{"compound": "gaseous SbMe2", "system": "name: dimethylantimony", "method": "ωB97X-D3(BJ)", "Sb-C distance (center to ligand) [Å]": 2.149, "C-Sb-C angle [degrees]": 93}